When the neutral S vacancy (site 4 of 8) in ZnCdMg$_{2}$S$_{4}$ in #156 (supercell of 48 atoms) is calculated with GGA-PBEsol, the mean outward shift of the defect site's first shell of neighbours is -0.168 Å and the largest shift of a host atom is 0.927 Å.
We ran GGA-PBEsol on a neutral Cd-on-Te antisite (next to 6 Pb) in CdPb$_{5}$Se$_{3}$Te$_{3}$ in #1 (supercell of 24 atoms) and found that its mean outward shift of the defect site's first shell of neighbours is -0.033 Å and its largest shift of a host atom is 0.117 Å.
We ran r²SCAN on the neutral B vacancy in dolomite-type CaB$_{2}$SnO$_{6}$ (supercell of 40 atoms) and found that its mean outward shift of the defect site's first shell of neighbours is 0.092 Å and its largest shift of a host atom is 0.322 Å.
When a neutral Si-on-Sn antisite in ordered Sn$_{0.0625}$Ge$_{0.875}$Si$_{0.0625}$ in #156 (supercell of 64 atoms) is calculated with r²SCAN, the mean outward shift of the defect site's first shell of neighbours is -0.171 Å and the largest shift of a host atom is 0.222 Å.
When the neutral Ge vacancy (next to 5 Ge and 5 Mo) in ordered MoSi$_{0.5}$Ge$_{1.5}$ in #8 (supercell of 36 atoms) is calculated with r²SCAN, the mean outward shift of the defect site's first shell of neighbours is -0.036 Å and the largest shift of a host atom is 0.244 Å.
When the neutral Co vacancy in CuAgCo$_{2}$ in #139 (supercell of 36 atoms) is calculated with r²SCAN, the mean outward shift of the defect site's first shell of neighbours is 0.005 Å and the largest shift of a host atom is 0.094 Å.
We ran HSE on a neutral O vacancy (site 2 of 2) in SrCaCr2O8 in I-4m2 (36-atom cell) and found that its mean outward shift of the defect site's first shell of neighbours is 0.370 Å and its largest shift of a host atom is 0.392 Å.
When a neutral Au vacancy (site 2 of 5) in Au12CuIn3 in P4/mmm (32-atom cell) is calculated with r²SCAN, the mean outward shift of the defect site's first shell of neighbours is -0.036 Å and the largest shift of a host atom is 0.072 Å.